[RPBE on r2SCAN geometries] chlorinated monoclinic HfO2(-111), with 2.3 terminal Cl and 6.9 bridging Cl per nm², one impact of a neutral 25 eV Ar atom, incident along the normal, on a line that passes 0.48 Å from Cl 1.1 Å above the top and 1.72 Å from Hf 0.6 Å below the top, slab at 0 K, at the moment of the greatest force on the projectile (remark: not checked against measurements; one trajectory, not a mean): E_pot − E_pot(slab at rest, projectile at ∞) = 11.93 eV
[RPBE on r2SCAN geometries] Si(100)-(2×1), with one F on each dimer atom, one impact of a neutral 15 eV Ar atom, incident along the normal, aimed at a point 0.1 Å from the highest Si atom, on a line that passes 0.59 Å from F 1.5 Å above the top and 0.10 Å from Si at the top, slab at 0 K, at the moment of the greatest force on the projectile (remark: not checked against measurements; one trajectory, not a mean): E_pot − E_pot(slab at rest, projectile at ∞) = 5.51 eV
[r2SCAN] bare Pt(111) surface, one impact of a neutral 4 eV Xe atom, polar angle of incidence 45°, impact parameters of 0.92 Å and 1.05 Å with respect to two first-layer Pt atoms, surface temperature 0 K, evaluated when the force on the projectile peaks (remark: not checked against measurements; one trajectory, not a mean): E_pot − E_pot(slab at rest, projectile at ∞) = 1.95 eV
[r2SCAN+rVV10 on r2SCAN geometries] (0001) face of graphite, one impact of a neutral 48 eV Ar atom, incident along the normal, on a line that passes 0.70 Å from C at the top and 0.72 Å from C at the top, slab at 0 K, at the moment of the greatest force on the projectile (remark: not checked against measurements; one trajectory, not a mean): E_pot − E_pot(slab at rest, projectile at ∞) = 20.90 eV
[r2SCAN+rVV10 on r2SCAN geometries] bare W(110) surface, one impact of a neutral 25 eV Cl atom, arriving at 90° to the surface plane, directed at a point 0.1 Å from the highest tungsten atom, line of approach 0.10 Å from top W and 1.48 Å from W 2.1 Å down from the top, target at 0 K, as the force on the impinging particle reaches its maximum (remark: not checked against measurements; one trajectory, not a mean): E_pot − E_pot(slab at rest, projectile at ∞) = 21.39 eV
[r2SCAN] rearranged form of amorphous SiO2 with F, one impact of a neutral 5 eV F atom, incident along the normal, aimed at a point 0.1 Å from the highest Si atom, on a line that passes 0.89 Å from F 0.8 Å above the top and 0.10 Å from Si 0.4 Å below the top, slab at 0 K, at the moment of the greatest force on the projectile (remark: not checked against measurements; one trajectory, not a mean; a learned potential made the glass): E_pot − E_pot(slab at rest, projectile at ∞) = 1.69 eV
[PBEsol on r2SCAN geometries] bare Cu(111) surface, one impact of a neutral 25 eV H atom, incident along the normal, on a line that passes 0.71 Å from Cu at the top and 1.90 Å from Cu at the top, slab at 0 K, at the moment of the greatest force on the projectile (remark: not checked against measurements; one trajectory, not a mean; leaves out the loss to the electrons, which may be larger): E_pot − E_pot(slab at rest, projectile at ∞) = 9.95 eV
[r2SCAN+rVV10 on r2SCAN geometries] Mo(110), with half a layer of O in threefold hollows (2×1), one impact of a neutral 25 eV Ar atom, incident along the normal, on a line that passes 0.72 Å from O 1.1 Å above the top and 0.97 Å from Mo 0.1 Å below the top, slab at 0 K, at the moment of the greatest force on the projectile (remark: not checked against measurements; one trajectory, not a mean): E_pot − E_pot(slab at rest, projectile at ∞) = 13.89 eV